At the DFT (PBEsol) level, a single Pb adatom on Si(111), with one H on each top Si atom (remark: the same calculation in r2SCAN+rVV10 missed its lab check on metal adatoms; it has partly or wholly broken a bond of the surface) shows an energy of adsorption from the free atom (negative for stable adsorption) of -1.520 eV.

According to DFT (PBEsol), a single Mo adatom on Al(111) with Mg in a quarter of its top layer (remark: the same calculation in r2SCAN+rVV10 missed its lab check on metal adatoms; the adatom is metastable, as it's lower once it enters or rearranges the surface; functionals disagree on its spin; the added element's arrangement is assumed) has an energy of adsorption from the free atom (negative for stable adsorption) of -4.001 eV.

According to r2SCAN+rVV10, an isolated Cr adatom on Ir(100) (remark: this method missed its lab check on metal adatoms; functionals disagree on its spin) has an energy of adsorption from the free atom (negative for stable adsorption) of -4.311 eV.

At the rev-vdW-DF2 level, atomic Au on a single HfS2 sheet (1T polytype, isolated adatom) (remark: the same calculation in r2SCAN+rVV10 missed its lab check on metal adatoms) shows an energy of adsorption from the free atom (negative for stable adsorption) of -1.218 eV.

At the RPBE level, an isolated Co atom on Rh(111) precovered with 1/4 monolayer of Cl (remark: the same calculation in r2SCAN+rVV10 missed its lab check on metal adatoms; the added element's arrangement is assumed) shows an energy of adsorption from the free atom (negative for stable adsorption) of -3.582 eV.

At the r2SCAN+rVV10 level, an isolated W atom adsorbed on Pt(111) covered by two pseudomorphic Ru overlayers (remark: this method missed its lab check on metal adatoms; the program warned about an electronic state; the added element's arrangement is assumed) shows an energy of adsorption from the free atom (negative for stable adsorption) of -6.706 eV.

According to rev-vdW-DF2, a single W adatom on monolayer h-BN under 3% of biaxial tension (remark: the same calculation in r2SCAN+rVV10 missed its lab check on metal adatoms; functionals disagree on its spin) has an energy of adsorption from the free atom (negative for stable adsorption) of -0.520 eV.

At the r2SCAN+rVV10 level, a single Pt atom adsorbed on the Ru(0001) surface at a biaxial tensile strain of 3% (remark: this method missed its lab check on metal adatoms) shows an energy of adsorption from the free atom (negative for stable adsorption) of -5.857 eV.

According to RPBE, an isolated S adatom on Au(111) (remark: not checked against measurements) has an energy of adsorption from the free atom (negative for stable adsorption) of -3.300 eV.

According to DFT (PBEsol), one Ti adatom on the Cu(110) surface biaxially compressed by 3% (remark: the same calculation in r2SCAN+rVV10 missed its lab check on metal adatoms; the adatom is metastable, as it's lower once it enters or rearranges the surface) has an energy of adsorption from the free atom (negative for stable adsorption) of -4.673 eV.

At the rev-vdW-DF2 level, a lone carbon adatom on monolayer MoTe2 (remark: not checked against measurements; the adatom is metastable, as it's lower once it enters or rearranges the surface) shows an energy of adsorption from the free atom (negative for stable adsorption) of -3.376 eV.

At the HSE06+D3(BJ)//r2SCAN+rVV10 level, an isolated P adatom on the bare MgO(100) surface (remark: not checked against measurements) shows an energy of adsorption from the free atom (negative for stable adsorption) of -1.460 eV.

According to rev-vdW-DF2, a single Mn adatom on monolayer WS2 under 1.5% of biaxial tension (remark: the same calculation in r2SCAN+rVV10 missed its lab check on metal adatoms; a closer site of lower spin may have been missed; functionals disagree on its spin) has an energy of adsorption from the free atom (negative for stable adsorption) of -0.650 eV.

According to RPBE, a single N adatom on bare CoSi2(111), ending in a Si-Co-Si trilayer (remark: not checked against measurements) has an energy of adsorption from the free atom (negative for stable adsorption) of -4.243 eV.

At the rev-vdW-DF2 level, Sb/α-Al2O3(0001) (single adatom, clean surface) (remark: not checked against measurements) shows an energy of adsorption from the free atom (negative for stable adsorption) of -1.233 eV.

According to RPBE, a single Co adatom on Zr(0001) (remark: the same calculation in r2SCAN+rVV10 missed its lab check on metal adatoms; the adatom is metastable, as it's lower once it enters or rearranges the surface; the program warned about an electronic state; functionals disagree on its spin; the slab's magnetism may be an artefact) has an energy of adsorption from the free atom (negative for stable adsorption) of -4.242 eV.